Ge₃P₄ (space group P31c, No. 159)
functional: DFT-PBEsol
remark: without LO-TO splitting
ω_max(Γ): 389 1/cm

YMn3Nb3Ge6 (space group P6mm)
functional: MACE-MPA-0 (machine-learned potential)
remark: without LO-TO splitting
ω_max(Γ): 299 1/cm